Calculated properties

## monoclinic (P21/c) Hf0.5Zr0.5O2 with Cd on 3.12% of the cation sites and compensating vacancies on 1.56% of the O sites, stress-free, one quasi-random Zr16Hf15CdO63 cell
r²SCAN+rVV10 results
mean Born charge of cadmium: 2.45 e
mean Born charge of hafnium: 5.16 e
mean Born charge of zirconium: 5.24 e
mean Born charge of oxygen: -2.60 e

## P21/c monoclinic phase of ZrO2 with Cd dopants at 9.38% of cation sites and charge-neutralizing O vacancies at 4.69% of sites, stress-free, one quasi-random Zr29Cd3O61 cell
r²SCAN+rVV10 results
mean Born charge of cadmium: 2.50 e
mean Born charge of zirconium: 5.23 e
mean Born charge of oxygen: -2.61 e